* MgIrGe (P4/nmm), (100) surface, 8.2 Å film: TM density of states N(E) averaged over approximately E_F ± 0.2 eV 0.436 states/eV per atom
* Ta3B2, film with its surfaces parallel to the (101) planes, about 9 Å thick, with Nb for the outermost Ta: HSE06 theoretical bandgap energy 0.00 eV
* La3YO6 (R-3): SCAN+rVV10 theoretical largest energy gap near the Fermi level 4.214 eV, theoretical HOMO-LUMO energy gap ΔE_HL 4.214 eV
* AgAuZrHf (P4mm), neutral Hf vacancy (V_Hf), 32-atom cell, from the pure elements: OFR2 (remark: doubtful: it includes the strain energy of another functional's geometry) ΔE_f 3.28 eV
* Ba11SrZn12Ga4 (P1): PBEsol density of states N(E) averaged over approximately E_F ± 0.4 eV 0.818 states/eV per atom
* Mo3TiSe3Te5 (P1), neutral Ti-on-Mo antisite defect (Ti_Mo) (next to 1 Se and 5 Te), 24-atom cell, from the pure elements: HSE06 (remark: doubtful: it includes the strain energy of another functional's geometry) ΔE_f -0.47 eV
* β-W-type InNb3, Pd at the In position (Pd_In), 1 in 8: MS1 density of states N(E) averaged over approximately E_F ± 0.4 eV 1.198 states/eV per atom
* CuPdLa2Ge2 (P-6m2), (11-20) surface plane, 8.6 Å film: r²SCAN theoretical bandgap energy 0.00 eV
* LaAu2Ag2 (I4/mmm), (100) surface, 6.0 Å film: HSE06 density of states N(E) averaged over approximately E_F ± 0.2 eV 0.387 states/eV per atom
* Ca5As4P4 (C2/m), (0 1 0) surface plane, 6.0 Å film: PBEsol IP 3.38 eV
* FeSb2O6 (P42/mnm), (100) surface, 7.0 Å film: HSE06 (remark: doubtful: the result may have an error that comes from the set-up or the analysis) largest local spin magnetic moment μ_spin 3.901 μB
* AlPt5 (P-62m), (10-10) surface plane, 16.6 Å film: HSE06 (remark: doubtful: it includes the strain energy of another functional's geometry) surface formation energy 1.94 J/m²
* Zn4Cu4Ca (I4/m), (1 0 1) surface plane, 3.8 Å film: r²SCAN surface formation energy 1.15 J/m²
* TaMoSi (P-62m): PET-OMat-S (machine-learned potential) E_form -0.52 eV atom⁻¹
* ordered GaAs0.75Sb0.25 (Pmm2), Se at the As position (Se_As) (site 1 of 2), 1 in 12: PBEsol theoretical HOMO-LUMO energy gap ΔE_HL 0.000 eV
* Au4HfMg3 (P4/mmm), (1 1 0) surface plane, 11.4 Å film: HISS work function Φ 4.15 eV
* In3GaP3Sb (Amm2): PBEsol lowest ω_opt(Γ) (< 0 if imaginary) 46.12 cm⁻¹
* W2La3N6 (I4/mmm), (1 0 1) surface plane, 3.9 Å film: r²SCAN density of states N(E) averaged over approximately E_F ± 0.2 eV 0.353 states/eV per atom
* GaIn2P2Sb (I-4m2), (1 0 0) surface plane, 10.5 Å film: r²SCAN surface formation energy 0.55 J/m²
* Ni2NbTe2Se (P-1), neutral Ni-on-Se antisite defect (Ni_Se), 36-atom cell, from the pure elements: HSE06 (remark: doubtful: it includes the strain energy of another functional's geometry) ΔE_f 3.20 eV
* Ni2RhIr (I-4m2), (1 0 0) surface plane, 7.2 Å film: SevenNet-0 (machine-learned potential) surface formation energy 2.14 J/m²
* Sn3VS6Se2 (P2/m), In at the Sn position (In_Sn) (site 2 of 3), 1 in 6: r²SCAN (remark: doubtful: it includes the strain energy of another functional's geometry) substitutional energy 0.18 eV
* NiCoIn2Sb2 (R3m), (11-20) surface plane, 6.5 Å film: vdW-DF-C09 density of states N(E) averaged over approximately E_F ± 0.2 eV 0.780 states/eV per atom
* Sb2OSTe (C2/m): r2SCAN+D3(BJ) E_form -0.64 eV atom⁻¹